- Sr3CaNi4O8 (Pm): r2SCAN ⟨d_NN⟩ (Ni site, 4-fold coordination) 2.068 Å
- AgNiI4 (C2): PBEsol ⟨d_NN⟩ (Ni site, 4-fold coordination) 2.467 Å